First-principles data

Crystal; Symmetry; Method; Result; experimental value
AlGa₂Li₃O₆; C2/m, no. 12; r2SCAN; "density 4.59 g/cm3; ΔE vs. competing phases 33 meV per atom; atomisation energy per atom 5.02 eV per atom"; -
FeNiLiF₆; P4₂nm, no. 102; PBE; "density 3.83 g/cm3; ΔE vs. competing phases -1 meV per atom; atomisation energy per atom 4.23 eV per atom"; -
FeSi₂S₅; C222₁, no. 20; r2SCAN; "density 2.65 g/cm3; ΔE vs. competing phases 33 meV per atom; atomisation energy per atom 4.27 eV per atom"; -
ThCaF₆; P6̄, no. 174; r2SCAN; "density 5.41 g/cm3; atomisation energy per atom 6.02 eV per atom"; -
Sc2Pt5In4; P3m1; r2SCAN; "density 12.28 g/cm3; ΔE vs. competing phases 33 meV per atom; atomisation energy per atom 5.06 eV per atom; density of states at the Fermi energy 0.40 per eV per atom"; -
Sn₃Cs₂Se₇; C2, no. 5; r2SCAN+rVV10; "density 4.80 g/cm3; ΔE vs. competing phases 58 meV per atom; atomisation energy per atom 3.30 eV per atom"; Sn3Cs2Se7 (monoclinic, C2/c): density = 3.6 g/cm³ (single crystal, X-ray density)
NiSnO₄H₂; P2₁, no. 4; r2SCAN+rVV10; "density 5.82 g/cm3; ΔE vs. competing phases 10 meV per atom; atomisation energy per atom 4.49 eV per atom"; -
TcNiNa₂O₄; P2/c, no. 13; r2SCAN+U; "density 5.15 g/cm3; ΔE vs. competing phases -8 meV per atom"; -
AlB2-type manganese diboride; -; r2SCAN; "density 5.38 g/cm3; ΔE vs. competing phases 3 meV per atom; atomisation energy per atom 5.54 eV per atom; density of states at the Fermi energy 0.08 per eV per atom"; density = 5.3 g/cm³
NiVB₂; Pnma, no. 62; r2SCAN; "density 6.34 g/cm3; atomisation energy per atom 5.89 eV per atom; density of states at the Fermi energy 0.569 per eV per atom"; -
radium azide; C2/m, no. 12; r2SCAN; "density 3.92 g/cm3; atomisation energy per atom 4.49 eV per atom"; -
FeMgO₂; C2/c, no. 15; r2SCAN+U; "density 4.75 g/cm3; ΔE vs. competing phases 18 meV per atom"; -